DFT results

| compound | system | method | In-P distance (bond to the leaving group) [Å] | magnitude of the imaginary frequency [cm-1] |
|---|---|---|---|---|
| first transition state in water of acid In-P bond hydrolysis in In(OH)$_{2}$(H$_{2}$O)-PH$_{2}$, cluster model of InP, with H$_{3}$O⁺ | no further explicit waters, etchant at 1 mol/L, hydrolysis; at this point: 2 H transfers | B3LYP-D4/C-PCM | 2.516 | 1227 |